Simulation summary

## diamond-cubic Ge in Fd-3m, no. 227, Bi_Ge–C_Ge complex, net spin 0 μB at charge +1 and 1 μB at charge 0
HSE06 + one-dimensional multiphonon theory results
remark: from an extrapolated curve; near or past the s-wave limit, so it only shows fast capture; such values missed their lab check badly, and real capture can be far faster
direct nonradiative multiphonon electron capture cross section at T = 300 K, initial charge state +1: 9.9e-14 cm²
direct nonradiative multiphonon electron capture cross section at T = 150 K, initial charge state +1: 7.1e-14 cm²
direct nonradiative multiphonon electron capture cross section at T = 450 K, initial charge state +1: 1.1e-13 cm²
direct multiphonon electron capture coefficient at 300 K for the defect in charge state +1: 2.5e-06 cm³/s
local Arrhenius activation energy of the electron-capture cross-section σn at about 300 K, trap charge +1 before capture: 0.01 eV

## zinc-blende InP, Pd_In, net spin 3 μB at charge 0 and 2 μB at charge -1
HSE06 + one-dimensional multiphonon theory results
remark: the spin is unsure; other routes probably dominate; such values missed their lab check badly, and real capture can be far faster
direct NMP hole capture cross section, 300 K, charge state -1: 4.9e-19 cm²
direct NMP hole capture cross section, 150 K, charge state -1: 9.4e-21 cm²
direct NMP hole capture cross section, 450 K, charge state -1: 6.9e-18 cm²
hole trapping coefficient at 300 K via direct multiphonon emission, trap charge state -1 prior to capture: 6.9e-12 cm³/s
apparent activation energy Eσ for hole capture at charge -1, from the cross-section near 300 K: 0.17 eV

## wurtzite AlN, Hf_Al, net spin 1 μB at charge 0 and 2 μB at charge -1
r2SCAN + one-dimensional multiphonon theory with HSE06 coupling results
remark: the spin is unsure; such values missed their lab check badly, and real capture can be far faster
direct nonradiative multiphonon electron capture cross section at T = 300 K, initial charge state 0: 2.6e-18 cm²

## wurtzite GaN in P6₃mc, no. 186, As_N–Nᵢ complex, net spin 1 μB at charge 0 and 0 μB at charge -1
HSE06 + one-dimensional multiphonon theory results
remark: the pair isn't bound at some charges; such values missed their lab check badly, and real capture can be far faster
direct nonradiative multiphonon electron capture cross section at T = 300 K, initial charge state 0: 7.9e-16 cm²
direct nonradiative multiphonon electron capture cross section at T = 150 K, initial charge state 0: 1.3e-15 cm²
direct nonradiative multiphonon electron capture cross section at T = 450 K, initial charge state 0: 5.6e-16 cm²
direct multiphonon electron capture coefficient at 300 K for the defect in charge state 0: 2.1e-08 cm³/s
local Arrhenius activation energy of the electron-capture cross-section σn at about 300 K, trap charge 0 before capture: -0.02 eV

## 4H-SiC in P6₃mc, no. 186, As_Si–Hᵢ complex, on the quasi-cubic site of Si, net spin 1 μB at charge +1 and 0 μB at charge 0, in a metastable form at charge 0
HSE06 + one-dimensional multiphonon theory results
remark: one charge is never the lowest (negative U); other routes probably dominate; such values missed their lab check badly, and real capture can be far faster
direct nonradiative multiphonon electron capture cross section at T = 300 K, initial charge state +1: 7.1e-19 cm²
direct nonradiative multiphonon electron capture cross section at T = 150 K, initial charge state +1: 5.1e-19 cm²
direct nonradiative multiphonon electron capture cross section at T = 450 K, initial charge state +1: 1.7e-18 cm²
direct multiphonon electron capture coefficient at 300 K for the defect in charge state +1: 1.4e-11 cm³/s
local Arrhenius activation energy of the electron-capture cross-section σn at about 300 K, trap charge +1 before capture: 0.04 eV

## HfZrO4 in Pc, Ta on Hf's site, net spin 2 μB at charge -1 and 1 μB at charge -2
r2SCAN + one-dimensional multiphonon theory with HSE06 coupling results
remark: one charge is never the lowest (negative U); from an extrapolated curve; such values missed their lab check badly, and real capture can be far faster
direct nonradiative multiphonon electron capture cross section at T = 300 K, initial charge state -1: 1.3e-24 cm²

## periclase (MgO), Rh_Mg, net spin 0 μB at charge +1 and 1 μB at charge 0
r2SCAN + one-dimensional multiphonon theory with HSE06 coupling results
remark: other routes probably dominate; such values missed their lab check badly, and real capture can be far faster
direct NMP hole capture cross section, 300 K, charge state 0: 2.5e-24 cm²

## alpha-Al₂O₃ in R-3c, no. 167, C_O, net spin 2 μB at charge 0 and 1 μB at charge -1
r2SCAN + one-dimensional multiphonon theory with HSE06 coupling results
remark: other routes probably dominate; such values missed their lab check badly, and real capture can be far faster
direct NMP hole capture cross section, 300 K, charge state -1: 8e-22 cm²

## monoclinic HfO₂, Niᵢ, net spin 0 μB at charge 0 and 1 μB at charge -1
HSE06 + one-dimensional multiphonon theory results
remark: one charge is never the lowest (negative U); such values missed their lab check badly, and real capture can be far faster
direct nonradiative multiphonon electron capture cross section at T = 300 K, initial charge state 0: 8.2e-16 cm²
direct nonradiative multiphonon electron capture cross section at T = 150 K, initial charge state 0: 2.7e-16 cm²
direct nonradiative multiphonon electron capture cross section at T = 450 K, initial charge state 0: 1.6e-15 cm²
direct multiphonon electron capture coefficient at 300 K for the defect in charge state 0: 7.7e-09 cm³/s
local Arrhenius activation energy of the electron-capture cross-section σn at about 300 K, trap charge 0 before capture: 0.04 eV

## beta-Ga2O3 in C2/m, vacancy of Ga next to interstitial H, on the Ga site with 4 O neighbours at a mean 1.84 Å, net spin 1 μB at charge -1 and 0 μB at charge -2, in a metastable form at charge -2
HISS + one-dimensional multiphonon theory with HSE06 coupling results
remark: the host also self-traps holes; from an extrapolated curve; other routes probably dominate; such values missed their lab check badly, and real capture can be far faster
direct NMP hole capture cross section, 300 K, charge state -2: 6e-18 cm²

## tetragonal SrTiO₃ in I4/mcm, no. 140, Cr_Ti, net spin 2 μB at charge 0 and 3 μB at charge -1
r2SCAN + one-dimensional multiphonon theory with HSE06 coupling results
remark: the carrier changes its orbital on the way; depends on the cell's size; may include a distortion of the host itself; such values missed their lab check badly, and real capture can be far faster
direct nonradiative multiphonon electron capture cross section at T = 300 K, initial charge state 0: 2.6e-16 cm²

## rutile tin dioxide, Sn-site Re, total magnetic moment 1 μB for q = +2 and 2 μB for q = +1
r2SCAN + one-dimensional multiphonon theory with HSE06 coupling results
remark: depends on where the coupling is taken; such values missed their lab check badly, and real capture can be far faster
direct NMP hole capture cross section, 300 K, charge state +1: 3.5e-19 cm²

## zinc-blende Si₀.₅Ge₀.₅ in F-43m, no. 216, Ir_Si, an ordered alloy, net spin 1 μB at charge 0 and 0 μB at charge -1
r2SCAN + one-dimensional multiphonon theory with HSE06 coupling results
remark: the same atoms are lower as another defect; the spin is unsure; the carrier changes its orbital on the way; depends on where the coupling is taken; such values missed their lab check badly, and real capture can be far faster
direct nonradiative multiphonon electron capture cross section at T = 300 K, initial charge state 0: 1.6e-15 cm²

## CuAu-I ordered In₀.₅Ga₀.₅As, Au_Ga, net spin 0 μB at charge 0 and 1 μB at charge -1
HSE06 + one-dimensional multiphonon theory results
remark: the spin is unsure; other routes probably dominate; depends on where the coupling is taken; such values missed their lab check badly, and real capture can be far faster
direct nonradiative multiphonon electron capture cross section at T = 300 K, initial charge state 0: 2.6e-20 cm²
direct nonradiative multiphonon electron capture cross section at T = 150 K, initial charge state 0: 2.3e-21 cm²
direct nonradiative multiphonon electron capture cross section at T = 450 K, initial charge state 0: 8.3e-20 cm²
direct multiphonon electron capture coefficient at 300 K for the defect in charge state 0: 1.6e-12 cm³/s
local Arrhenius activation energy of the electron-capture cross-section σn at about 300 K, trap charge 0 before capture: 0.08 eV
direct NMP hole capture cross section, 300 K, charge state -1: 1.8e-19 cm²

## cubic diamond (C), Se_C, net spin 1 μB at charge -1 and 0 μB at charge -2, in a metastable form at charge -1
r2SCAN + one-dimensional multiphonon theory with HSE06 coupling results
remark: such values missed their lab check badly, and real capture can be far faster
direct nonradiative multiphonon electron capture cross section at T = 300 K, initial charge state -1: 1.2e-20 cm²

## zinc-blende GaAs in F-43m, Zn on Ga's site next to a vacancy of As, net spin 0 μB at charge 0 and 1 μB at charge -1, in a metastable form at charge 0
r2SCAN + one-dimensional multiphonon theory with HSE06 coupling results
remark: one charge is never the lowest (negative U); such values missed their lab check badly, and real capture can be far faster
direct nonradiative multiphonon electron capture cross section at T = 300 K, initial charge state 0: 2.4e-16 cm²

## monoclinic ZrO2 in P21/c, Au on Zr's site, net spin 1 μB at charge -4 and 0 μB at charge -5
DD-r2SCAN + one-dimensional multiphonon theory with HSE06 coupling results
remark: it has rearranged away from the named sites; one charge is never the lowest (negative U); an unsure charge correction; from an extrapolated curve; other routes probably dominate; the repulsion is overstated; such values missed their lab check badly, and real capture can be far faster
direct nonradiative multiphonon electron capture cross section at T = 300 K, initial charge state -4: 1.9e-22 cm²

## rutile (TiO₂), Mo_Ti, net spin 0 μB at charge +2 and 1 μB at charge +1
DD-r2SCAN + one-dimensional multiphonon theory with HSE06 coupling results
remark: depends on the cell's size; the host also self-traps holes; other routes probably dominate; depends on where the coupling is taken; such values missed their lab check badly, and real capture can be far faster
direct NMP hole capture cross section, 300 K, charge state +1: 1.8e-21 cm²

## cubic Y2O3 in Ia-3, Mn on Y's site, on the Y site with 6 O neighbours at a mean 2.28 Å, net spin 4 μB at charge +2 and 3 μB at charge +1
HISS + one-dimensional multiphonon theory with HSE06 coupling results
remark: the same atoms are lower as another defect; the carrier changes its orbital on the way; the host also self-traps holes; such values missed their lab check badly, and real capture can be far faster
direct NMP hole capture cross section, 300 K, charge state +1: 4.6e-20 cm²

## orthorhombic Si₂N₂O in Cmc2₁, no. 36, Sb_Si, net spin 1 μB at charge 0 and 0 μB at charge -1
HSE06 + one-dimensional multiphonon theory results
remark: from an extrapolated curve; other routes probably dominate; such values missed their lab check badly, and real capture can be far faster
direct NMP hole capture cross section, 300 K, charge state -1: 5.3e-20 cm²
direct NMP hole capture cross section, 150 K, charge state -1: 2e-20 cm²
direct NMP hole capture cross section, 450 K, charge state -1: 2.1e-19 cm²
hole trapping coefficient at 300 K via direct multiphonon emission, trap charge state -1 prior to capture: 4.1e-13 cm³/s
apparent activation energy Eσ for hole capture at charge -1, from the cross-section near 300 K: 0.07 eV

## diamond cubic Si in Fd-3m, no. 227, As_Si–Nᵢ complex, net spin 0 μB at charge +2 and 1 μB at charge +1
HSE06 + one-dimensional multiphonon theory results
remark: one charge is never the lowest (negative U); the pair isn't bound at some charges; such values missed their lab check badly, and real capture can be far faster
direct NMP hole capture cross section, 300 K, charge state +1: 9.1e-17 cm²
direct NMP hole capture cross section, 150 K, charge state +1: 3.7e-17 cm²
direct NMP hole capture cross section, 450 K, charge state +1: 1.2e-16 cm²
hole trapping coefficient at 300 K via direct multiphonon emission, trap charge state +1 prior to capture: 1.4e-09 cm³/s
apparent activation energy Eσ for hole capture at charge +1, from the cross-section near 300 K: 0.02 eV

## cubic BAs in F-43m, interstitial H, net spin 1 μB at charge 0 and 0 μB at charge -1, in a metastable form at charge 0
HISS + one-dimensional multiphonon theory with HSE06 coupling results
remark: from an extrapolated curve; such values missed their lab check badly, and real capture can be far faster
direct nonradiative multiphonon electron capture cross section at T = 300 K, initial charge state 0: 9.8e-20 cm²

## α-quartz SiO2 in P3221, C on Si's site next to interstitial H, net spin 1 μB at charge 0 and 0 μB at charge -1, in a metastable form at charge -1
r2SCAN + one-dimensional multiphonon theory with HSE06 coupling results
remark: it has rearranged away from the named sites; one charge is never the lowest (negative U); such values missed their lab check badly, and real capture can be far faster
direct nonradiative multiphonon electron capture cross section at T = 300 K, initial charge state 0: 1.2e-14 cm²

## c-In₂O₃, V_In–V_O complex, on the In site with 6 O neighbours at a mean 2.19 Å, net spin 1 μB at charge +2 and 0 μB at charge +1
r2SCAN + one-dimensional multiphonon theory with HSE06 coupling results
remark: one charge is never the lowest (negative U); a lower electronic state was found; the host also self-traps holes; the repulsion is overstated; such values missed their lab check badly, and real capture can be far faster
direct NMP hole capture cross section, 300 K, charge state +1: 4.7e-21 cm²

## tetragonal ZrSiO₄ in I4₁/amd, no. 141, P_Si, net spin 1 μB at charge -2 and 0 μB at charge -3, in a metastable form at charge -2
HISS + one-dimensional multiphonon theory with HSE06 coupling results
remark: it has rearranged away from the named sites; one charge is never the lowest (negative U); the repulsion is overstated; such values missed their lab check badly, and real capture can be far faster
direct nonradiative multiphonon electron capture cross section at T = 300 K, initial charge state -2: 4.8e-22 cm²

## BN (boron nitride) in F4̄3m, Zn atom occupying a B lattice site, total spin moment of 2 μB in the +1 charge state and 1 μB in the 0 charge state
r2SCAN + one-dimensional multiphonon theory with HSE06 coupling results
remark: one charge would lose its carrier to a band; the carrier changes its orbital on the way; depends on the cell's size; such values missed their lab check badly, and real capture can be far faster
direct NMP hole capture cross section, 300 K, charge state 0: 1.4e-15 cm²

## zinc-blende GaP, Re_Ga, net spin 0 μB at charge 0 and 1 μB at charge -1
HSE06 + one-dimensional multiphonon theory results
remark: from an extrapolated curve; such values missed their lab check badly, and real capture can be far faster
direct nonradiative multiphonon electron capture cross section at T = 300 K, initial charge state 0: 3.1e-16 cm²
direct nonradiative multiphonon electron capture cross section at T = 150 K, initial charge state 0: 6.4e-17 cm²
direct nonradiative multiphonon electron capture cross section at T = 450 K, initial charge state 0: 7.7e-16 cm²
direct multiphonon electron capture coefficient at 300 K for the defect in charge state 0: 5.8e-09 cm³/s
local Arrhenius activation energy of the electron-capture cross-section σn at about 300 K, trap charge 0 before capture: 0.06 eV

## wurtzite ZnO in P6₃mc, no. 186, Bi_Zn, net spin 1 μB at charge +2 and 0 μB at charge +1
r2SCAN + one-dimensional multiphonon theory with HSE06 coupling results
remark: one charge would lose its carrier to a band; from an extrapolated curve; other routes probably dominate; such values missed their lab check badly, and real capture can be far faster
direct nonradiative multiphonon electron capture cross section at T = 300 K, initial charge state +2: 2.8e-17 cm²

## α-quartz GeO₂ in P3₁21, no. 152, V_O, net spin 1 μB at charge +1 and 0 μB at charge 0, in a metastable form at charge 0
r2SCAN + one-dimensional multiphonon theory with HSE06 coupling results
remark: one charge is never the lowest (negative U); near or past the s-wave limit, so it only shows fast capture; such values missed their lab check badly, and real capture can be far faster
direct nonradiative multiphonon electron capture cross section at T = 300 K, initial charge state +1: 1e-12 cm²